{"formula": "gaseous GeF2I2", "case": "name: difluorodiiodogermane", "xc": "G0W0@ωB97X-D3(BJ)//ωB97X-D3(BJ)", "remark": "not checked against measurements", "binding energy of occupied level 10, counted from the highest, with levels of like energy grouped [eV]": 22.1, "binding energy of occupied level 11, counted from the highest, with levels of like energy grouped [eV]": 22.9, "binding energy of occupied level 12, counted from the highest, with levels of like energy grouped [eV]": 36.6}